First-principles data

Within DFT (r2SCAN), InNb₂TaC₂ [P6₃/mmc] is found to have a theoretical density of 9.91 g cm⁻³, a ΔE vs. competing phases of -18 meV per atom, a cohesive energy (E_coh) of 7.02 eV per atom and a Fermi-level density of states of 0.24 per eV per atom.